Computed values

formula, space group, case, functional, result
Gd3RbK2S6, #12, -, DFT-PBEsol, D_calc 4.386 g/cm3; average nearest-neighbor distance 2.866 Å; length of lattice vector a 7.015 Å; unit-cell parameter b 12.15 Å; cell parameter along the c axis 7.717 Å; lattice parameter β (conventional cell) 107.6 degrees
In2Al2NP3, #25, uniaxially strained by +1.5% along [010], PET-OMAD-S (machine-learned potential), lowest zone-center optical phonon frequency (negative if imaginary) 66.12 cm-1
CaCoMnGe2, #119, -, PET-OMat-S (machine-learned potential), average volume per atom 17.1 Å³ per atom
CdSnS3, #148, -, MACE-MPA-0+D3(BJ) (machine-learned potential), modulus of rigidity (Hill average) 17.27 GPa; E_VRH 47.86 GPa; elastic tensor component C11 118.0 GPa; elastic tensor component C12 69.31 GPa; elastic tensor component C13 43.55 GPa; elastic tensor component C33 91.86 GPa